Crystal & Symmetry & System & Method & Remark & Result \\
\hline
LiGe & I4$_{1}$/amd & r2SCAN-optimized geometry & DFT-HSE06 & - & Sharvin conductance per unit area through the (001) plane 0.346 ×10¹⁵ S/m²; Sharvin conductance per unit area through the (100) plane 0.411 ×10¹⁵ S/m²; Sharvin conductance per unit area through the (110) plane 0.425 ×10¹⁵ S/m²; Sharvin conductance per unit area through the (101) plane 0.410 ×10¹⁵ S/m²; Sharvin conductance per unit area through the (111) plane 0.424 ×10¹⁵ S/m² \\
SrNiGe & Pnma & r2SCAN structure, axes b < a < c & DFT-PBEsol & - & Sharvin conductance per unit area through the (111) plane 0.327 ×10¹⁵ S/m² \\
NbReSi & P-62m & r2SCAN structure & DFT-PBEsol & - & Sharvin conductance per unit area through the (0001) plane 0.568 ×10¹⁵ S/m²; Sharvin conductance per unit area through the (10$\bar{1}$0) plane 0.324 ×10¹⁵ S/m²; Sharvin conductance per unit area through the (11$\bar{2}$0) plane 0.323 ×10¹⁵ S/m²; Sharvin conductance per unit area through the (10$\bar{1}$1) plane 0.522 ×10¹⁵ S/m² \\
Nb$_{4}$NiSi & P4/mcc & r2SCAN-optimized geometry & r2SCAN with spin–orbit coupling & - & Sharvin conductance per unit area through the (001) plane 0.578 ×10¹⁵ S/m²; Sharvin conductance per unit area through the (100) plane 0.355 ×10¹⁵ S/m²; Sharvin conductance per unit area through the (110) plane 0.363 ×10¹⁵ S/m²; Sharvin conductance per unit area through the (101) plane 0.509 ×10¹⁵ S/m²; Sharvin conductance per unit area through the (111) plane 0.473 ×10¹⁵ S/m² \\
MoNiP & P$\bar{6}$2m & r2SCAN-optimized geometry & LAK & - & Sharvin conductance per unit area through the (0001) plane 0.427 ×10¹⁵ S/m²; Sharvin conductance per unit area through the (10$\bar{1}$0) plane 0.453 ×10¹⁵ S/m²; Sharvin conductance per unit area through the (11$\bar{2}$0) plane 0.454 ×10¹⁵ S/m²; Sharvin conductance per unit area through the (10$\bar{1}$1) plane 0.443 ×10¹⁵ S/m² \\
L12 ScRh$_{3}$ & - & - & DFT-PBEsol & not checked against measurements & Sharvin conductance per unit area through the (001) plane 1.08 ×10¹⁵ S/m²; Sharvin conductance per unit area through the (110) plane 1.04 ×10¹⁵ S/m²; Sharvin conductance per unit area through the (111) plane 1.04 ×10¹⁵ S/m²; orientation-averaged ballistic conductance per unit area 1.06 ×10¹⁵ S/m² \\
AuCu3-type ScPd$_{3}$ & - & r2SCAN-optimized geometry & r2SCAN with spin–orbit coupling & - & Sharvin conductance per unit area through the (001) plane 0.575 ×10¹⁵ S/m²; Sharvin conductance per unit area through the (110) plane 0.619 ×10¹⁵ S/m²; Sharvin conductance per unit area through the (111) plane 0.649 ×10¹⁵ S/m² \\
LiLaGe$_{2}$ & Pnma & DFT-r2SCAN optimised structure, b$_{0}$ < a$_{0}$ < c$_{0}$ & DFT-HSE06 & - & Sharvin conductance per unit area through the (001) plane 0.118 ×10¹⁵ S/m²; Sharvin conductance per unit area through the (100) plane 0.140 ×10¹⁵ S/m²; Sharvin conductance per unit area through the (010) plane 0.199 ×10¹⁵ S/m²; Sharvin conductance per unit area through the (110) plane 0.192 ×10¹⁵ S/m²; Sharvin conductance per unit area through the (101) plane 0.131 ×10¹⁵ S/m²; Sharvin conductance per unit area through the (011) plane 0.192 ×10¹⁵ S/m² \\
LaOs2Si2 & I4/mmm & r2SCAN structure & LAK & - & Sharvin conductance per unit area through the (001) plane 0.622 ×10¹⁵ S/m²; Sharvin conductance per unit area through the (100) plane 0.384 ×10¹⁵ S/m²; Sharvin conductance per unit area through the (110) plane 0.386 ×10¹⁵ S/m²; Sharvin conductance per unit area through the (101) plane 0.432 ×10¹⁵ S/m²; Sharvin conductance per unit area through the (111) plane 0.393 ×10¹⁵ S/m² \\
LaAu & Pnma & r2SCAN-relaxed structure, b < c < a & DFT-PBEsol & - & Sharvin conductance per unit area through the (111) plane 0.306 ×10¹⁵ S/m² \\
Zr3O & R-3c & r2SCAN structure & LAK & - & Sharvin conductance per unit area through the (0001) plane 0.282 ×10¹⁵ S/m²; Sharvin conductance per unit area through the (10$\bar{1}$0) plane 0.156 ×10¹⁵ S/m²; Sharvin conductance per unit area through the (11$\bar{2}$0) plane 0.154 ×10¹⁵ S/m²; Sharvin conductance per unit area through the (10$\bar{1}$1) plane 0.174 ×10¹⁵ S/m² \\
CaCu5 & P6/mmm & r2SCAN structure & LAK & - & Sharvin conductance per unit area through the (0001) plane 0.920 ×10¹⁵ S/m²; Sharvin conductance per unit area through the (10$\bar{1}$0) plane 0.654 ×10¹⁵ S/m²; Sharvin conductance per unit area through the (11$\bar{2}$0) plane 0.675 ×10¹⁵ S/m²; Sharvin conductance per unit area through the (10$\bar{1}$1) plane 0.873 ×10¹⁵ S/m² \\
Ru7B3 & P63mc & r2SCAN structure & DFT-HSE06 & - & Sharvin conductance per unit area through the (0001) plane 0.564 ×10¹⁵ S/m²; Sharvin conductance per unit area through the (10$\bar{1}$0) plane 0.393 ×10¹⁵ S/m²; Sharvin conductance per unit area through the (11$\bar{2}$0) plane 0.397 ×10¹⁵ S/m²; Sharvin conductance per unit area through the (10$\bar{1}$1) plane 0.537 ×10¹⁵ S/m² \\
V$_{3}$CAs & Cmcm & r2SCAN-relaxed structure, a < c < b & DFT-HSE06 & - & Sharvin conductance per unit area through the (111) plane 0.609 ×10¹⁵ S/m² \\
CaNi12B6 & R-3m & r2SCAN structure & LAK & - & Sharvin conductance per unit area through the (0001) plane 0.542 ×10¹⁵ S/m²; Sharvin conductance per unit area through the (10$\bar{1}$0) plane 0.526 ×10¹⁵ S/m²; Sharvin conductance per unit area through the (11$\bar{2}$0) plane 0.512 ×10¹⁵ S/m²; Sharvin conductance per unit area through the (10$\bar{1}$1) plane 0.527 ×10¹⁵ S/m² \\
Y$_{3}$In$_{5}$ & Cmcm & DFT-r2SCAN optimised structure, b$_{0}$ < a$_{0}$ < c$_{0}$ & DFT-PBEsol & - & Sharvin conductance per unit area through the (111) plane 0.315 ×10¹⁵ S/m² \\
V$_{2}$C & Pbcn & r2SCAN-relaxed structure, a < c < b & DFT-PBEsol & - & Sharvin conductance per unit area through the (111) plane 0.416 ×10¹⁵ S/m² \\
ZrPtGa & P$\bar{6}$2m & r2SCAN-optimized geometry & DFT-r2SCAN & - & Sharvin conductance per unit area through the (0001) plane 0.528 ×10¹⁵ S/m²; Sharvin conductance per unit area through the (10$\bar{1}$0) plane 0.0658 ×10¹⁵ S/m²; Sharvin conductance per unit area through the (11$\bar{2}$0) plane 0.0653 ×10¹⁵ S/m²; Sharvin conductance per unit area through the (10$\bar{1}$1) plane 0.456 ×10¹⁵ S/m² \\
Ca5Ge3 & I4/mcm & r2SCAN structure & r2SCAN with spin–orbit coupling & the structure isn't fully relaxed; its Fermi surface is small, so slight doping could change this greatly & Sharvin conductance per unit area through the (001) plane 0.0459 ×10¹⁵ S/m²; Sharvin conductance per unit area through the (100) plane 0.0405 ×10¹⁵ S/m²; Sharvin conductance per unit area through the (110) plane 0.0415 ×10¹⁵ S/m²; Sharvin conductance per unit area through the (101) plane 0.0423 ×10¹⁵ S/m²; Sharvin conductance per unit area through the (111) plane 0.0422 ×10¹⁵ S/m² \\
ZrCuSi & Pnma & DFT-r2SCAN optimised structure, b$_{0}$ < a$_{0}$ < c$_{0}$ & r2SCAN with spin–orbit coupling & - & Sharvin conductance per unit area through the (111) plane 0.368 ×10¹⁵ S/m² \\
Ca$_{2}$Pd$_{3}$Sb$_{4}$ & I4/mmm & r2SCAN-optimized geometry & DFT-PBEsol & - & Sharvin conductance per unit area through the (001) plane 0.156 ×10¹⁵ S/m²; Sharvin conductance per unit area through the (100) plane 0.428 ×10¹⁵ S/m²; Sharvin conductance per unit area through the (110) plane 0.468 ×10¹⁵ S/m²; Sharvin conductance per unit area through the (101) plane 0.428 ×10¹⁵ S/m²; Sharvin conductance per unit area through the (111) plane 0.467 ×10¹⁵ S/m² \\
La$_{2}$Sn$_{5}$ & Cmmm & r2SCAN-relaxed structure, a < c < b & LAK & - & Sharvin conductance per unit area through the (001) plane 0.308 ×10¹⁵ S/m²; Sharvin conductance per unit area through the (100) plane 0.327 ×10¹⁵ S/m²; Sharvin conductance per unit area through the (010) plane 0.195 ×10¹⁵ S/m²; Sharvin conductance per unit area through the (110) plane 0.326 ×10¹⁵ S/m²; Sharvin conductance per unit area through the (101) plane 0.304 ×10¹⁵ S/m²; Sharvin conductance per unit area through the (011) plane 0.307 ×10¹⁵ S/m² \\
PtBi$_{2}$ & Pbca & r2SCAN-optimized geometry with lattice parameters a < b < c & DFT-HSE06 & without dispersion, so weakly bound layers or chains may lie too far apart & Sharvin conductance per unit area through the (111) plane 0.172 ×10¹⁵ S/m² \\
Ru2B3 & P63/mmc & - & TASK & not checked against measurements & Sharvin conductance per unit area through the (0001) plane 0.353 ×10¹⁵ S/m²; Sharvin conductance per unit area through the (10$\bar{1}$0) plane 0.513 ×10¹⁵ S/m²; Sharvin conductance per unit area through the (11$\bar{2}$0) plane 0.543 ×10¹⁵ S/m²; Sharvin conductance per unit area through the (10$\bar{1}$1) plane 0.525 ×10¹⁵ S/m²; orientation-averaged ballistic conductance per unit area 0.513 ×10¹⁵ S/m² \\